Crystal	Space group	System	Functional	Remark	Result	experiment
Sc₆CdIn	P6̄m2, #187	neutral interstitial Cd, 24-site supercell, all Δμ = 0 relative to the elemental phases	r2SCAN	doubtful: it includes the strain energy of another functional's geometry	energy of formation 2.34 eV	-
CoPtNi	P3m1, #156	(112̄0)-oriented surface, 4.0 Å thick layer	SevenNet-l3i5 (machine-learned potential)	-	γ_surf 2.05 J/m2	-
WMoSi₄	C2/m, #12	(100)-oriented surface, 8.1 Å thick layer	PBEsol	-	density of states within about 0.2 eV of the Fermi energy 0.533 states/eV per atom	-
4H-zinc monosulfide	-	-	revPBE	-	calculated largest energy gap near the Fermi level 2.183 eV; calculated E_gap (HOMO-LUMO) 2.183 eV	band gap 3.85 eV (4H)
BiSb	R3m	(11-20) surface, 11.1 Å film	PET-MAD-S 1.6 (machine-learned potential)	-	γ_surf 0.58 J/m2	-
OsGa₃	P4₂/mnm, #136	(001)-oriented surface, 6.7 Å thick layer	PBEsol	-	work function φ 4.54 eV	-
vanadium(IV) oxide (VO₂)	-	(100)-oriented slab, thickness ~11 Å, S replacing the outermost O atoms	PBE	doubtful: the cells may be in different spin or electronic states, so their differences needn't come from the stated change	net magnetization 0.31 μ_B/atom	-
titanium orthosilicate (TiSiO₄)	Cmmm, #65	(010)-oriented surface, 15.9 Å thick layer	HSE06	-	calculated electronic band gap 2.41 eV	-
Sc2O3	R-3	(11-20) surface, 5.4 Å film	PBEsol	-	EA 2.23 eV	-
SnSiO₄	P2, #3	-	r2SCAN	doubtful	hole eff. mass (directional harmonic avg.) 2.920 m₀	-
ZnCd₂Se₂Te	P3m1, #156	(112̄0)-oriented surface, 6.6 Å thick layer	PBE	-	EA 4.03 eV	-
InScZnO₄	R3m, #160	neutral In-on-Zn antisite defect, 49-site supercell, all Δμ = 0 relative to the elemental phases	LDA	doubtful: it includes the strain energy of another functional's geometry	energy of formation 0.47 eV	-
LiNiOS	R3m, #160	-	PBE	-	density of states within about 0.2 eV of the Fermi energy 0.640 states/eV per atom; average Fermi velocity 2.568 10⁵ m/s	-
Mg5CdS6	P31m	-	PBEsol	-	calculated electronic band gap 2.90 eV	-
Al₄TeSe₂S	P3m1, #156	Se-site Bi (site 2 of 2), on 1 of 8 sublattice sites	PBEsol0	doubtful	calculated largest energy gap near the Fermi level 1.135 eV; net spin magnetization integrated over the cell 0.000 μ_B; highest spin magnetic moment among all atomic sites 0.000 μ_B	-
alpha-quartz silicon(IV) oxide	-	neutral interstitial Cu, 27 atoms/cell	PBE+D3(BJ)	-	net spin magnetization integrated over the cell 1 μ_B; highest spin magnetic moment among all atomic sites 0.769 μ_B	-
CdMg3O4	Pm	neutral Cd vacancy, 32-atom cell	PBEsol	-	average outward movement of the atoms coordinating the defect site 0.145 Å; largest displacement of a host atom 0.476 Å	-
Ga₂AlBP₄	Pm, #6	-	PBEsol	-	compression modulus 96 GPa	-
AlIn2Ga3As6	P31m	(10-10) surface, 6.1 Å film	RPBE	-	calculated electronic band gap 0.89 eV	-
VOClBr	Imm2, #44	ultrathin sheet, 1L	vdW-DF-C09	-	ΔHf -1.78 eV/atom	-
ZrTi₃Co₄Sb₄	P4̄3m, #215	-	PBEsol	-	V/N 16.9 Å³ per atom	-
L12-ordered Fe₃Pt	-	(111)-oriented surface, 6.5 Å thick layer	r2SCAN	-	calculated electronic band gap 0.00 eV	-
Hf₄ZrN₅	Immm, #71	N-site O (site 3 of 3), O doping level: 20%	rSCAN	-	density of states within about 0.4 eV of the Fermi energy 0.336 states/eV per atom	-
Ba2WTeO8	I-4	-	TPSS	doubtful: it includes the strain energy of another functional's geometry	ΔE_mix vs. I41/a BaWO₄ and I41/a BaTeO₄ 0.388 meV/atom	-